Computed values

| Formula | Case | Functional | Remark | Core-level Ge 3d5/2 binding energy (from the vacuum level of the adsorbate-free surface, calibrated to one measured line) [eV] | Core-level Ge 3d5/2 binding-energy shift (relative to the substrate's own line) [eV] |
|---|---|---|---|---|---|
| clean Ge(100)-p(2×2) with buckled dimers | surface Ge atom (bonded to H and 3 Ge; 0.4 Å below the adsorbate-free surface's top heavy atom) beside the adsorbed product of the step NH3 → NH2* + H* (NH3 dissociates at a bond to H), coverage 0.78 per nm² | PBEsol ΔSCF on r²SCAN+rVV10 geometries | a 3p hole stands in for the 3d one; the product may have lower forms | 33.93 | 0.11 |